1. tetragonal WSi2 (I4/mmm): G0W0@r2SCAN lifetime of electrons at 2 eV by G0W0 26.1 fs, inelastic mean free path of electrons at 2 eV by G0W0 17.1 nm, inelastic mean free path of electrons at 5 eV by G0W0 4.2 nm, lifetime of holes at 2 eV by G0W0 23.8 fs, inelastic mean free path of holes at 2 eV by G0W0 12.3 nm
2. Lu5Se4 (R-3m, no. 166): G0W0@r2SCAN lifetime of electrons at 2 eV by G0W0 5.1 fs, inelastic mean free path of electrons at 2 eV by G0W0 1.7 nm, inelastic mean free path of electrons at 5 eV by G0W0 0.4 nm, lifetime of holes at 2 eV by G0W0 2.3 fs, inelastic mean free path of holes at 2 eV by G0W0 0.8 nm
3. Y2Mg3 (I4/mmm, no. 139): G0W0@r2SCAN lifetime of electrons at 2 eV by G0W0 3.4 fs, inelastic mean free path of electrons at 2 eV by G0W0 1.2 nm, inelastic mean free path of electrons at 5 eV by G0W0 0.4 nm, lifetime of holes at 2 eV by G0W0 2.8 fs, inelastic mean free path of holes at 2 eV by G0W0 1.6 nm
4. ZrAuGa (P-6m2, no. 187): G0W0@r2SCAN lifetime of electrons at 2 eV by G0W0 6.2 fs, inelastic mean free path of electrons at 2 eV by G0W0 1.7 nm, inelastic mean free path of electrons at 5 eV by G0W0 0.7 nm, lifetime of holes at 2 eV by G0W0 7.4 fs, inelastic mean free path of holes at 2 eV by G0W0 3.3 nm